HSEsol predicts that BaSrSnTiO6 (Pmmm, No. 47) (remark: doubtful: it includes the strain energy of another functional's geometry) has a formation energy referenced to the P4/mmm phases of Ba2SnTiO6 and Sr2SnTiO6 of 3.029 meV/atom.